rev-vdW-DF2 predicts that PtCl2(CO)2 adsorbed on Si-terminated PtSi(011) (axes b < a < c) with 2.5 H per nm² adsorbed beforehand (surface cell area 1.58 nm²) (remark: a pose with a barely broken bond is lower; an adsorbed state may be short-lived; it may split as it lands) has a minimum adsorbate–surface Pt–Si distance of 2.44 angstrom, a minimum Pt(ads)-Pt(surf) bond distance of 2.78 angstrom, a minimum adsorbate–surface C–Si distance of 1.92 angstrom, a minimum adsorbate–surface Cl–Pt distance of 2.60 angstrom, a longest Pt–C bond in the adsorbed species of 2.08 angstrom and a longest C–O bond in the adsorbed species of 1.19 angstrom.